Within r²SCAN, the N-N pair ($\mathrm{N_{O}}$–$\mathrm{N_{O}}$) in argutite (GeO$_{2}$) (charge +2, atom: N with 1 N at 1.24 Å and 1 Ge at 1.82 Å, part of the defect) is found to have a net Bader charge on N in the ground state of -0.51 e.